formula	symmetry	case	theory	remark	surface energy [J/m²]
Ca3InN3	P63/m	(0001) slab, 7.5 Å film	PBEsol	-	0.6
ordered Hf0.5Zr0.5B2	P6/mmm	(11-20) slab, 6.3 Å film	HSE06	doubtful: it includes the strain energy of another functional's geometry	3.8
Ti2MoGa2	P4/mbm	(100) slab, 13.5 Å film	HSE06	doubtful: it includes the strain energy of another functional's geometry	2.5
In3NP2	Cmc21	(110) slab, 7.7 Å film	PBEsol	-	0.6
AuCu	R-3m	(11-20) surface, 12.7 Å film	HSE06	doubtful: it includes the strain energy of another functional's geometry	1.1
MgLaCuZn	F-43m	(110) slab, 9.7 Å film	HSE06	doubtful: it includes the strain energy of another functional's geometry	1.0
MoNi2Si3	R3m	(11-20) slab, 5.6 Å film	r2SCAN	-	2.0
ZrAgAl	P63/mmc	(11-20) surface, 9.1 Å film	r2SCAN	-	1.6
ZrCu2Ga	Fm-3m	(110) slab, 8.7 Å film	r2SCAN+SOC	-	1.7
AgBO2	C2/c	(001) slab, 7.6 Å film	PBEsol	-	0.7
Mg2RhAu	P4/mmm	(110) slab, 11.4 Å film	r2SCAN+D3(BJ)-ATM	-	1.5
Sc2AgGa2	C2/m	(010) slab, 4.2 Å film	r2SCAN+SOC	doubtful: it includes the strain energy of another functional's geometry	1.4